First-principles data

| formula | system | method | distance of the Y atom from the lattice site, charge +1 [Å] |
|---|---|---|---|
| t-hafnia | Y substitutional on Hf | DD-RSH-CAM | 0.11 |